Simulation summary

| crystal | space group | method | result |
|---|---|---|---|
| RuIr3Te8 | R-3, rhombohedral | LDA | density of electronic states g(E) within roughly 0.4 eV on either side of the Fermi level 0.627 states/eV per atom |
| Ti2HfB4 | Immm, orthorhombic | MACE-MPA-0 (machine-learned potential) | G_VRH 187.6 GPa; Hill Young's modulus EH 441.4 GPa; Poisson's ratio (Hill) 0.176; speed of sound (longitudinal, polycrystalline) 8.059 km/s; vt (polycrystal) 5.052 km/s; θD from elastic constants 762.6 K |